With r2SCAN meta-GGA, we obtain for the O_Se-H_i complex in 2H-WSe2 (2H polytype, at the measured lattice, charge -1, atom: Se with 3 W at 2.52 Å, 3.3 Å from the defect) a ground-state Bader charge of Se of -0.53 e and a defect-induced change in the Bader charge on selenium of 0.02 e.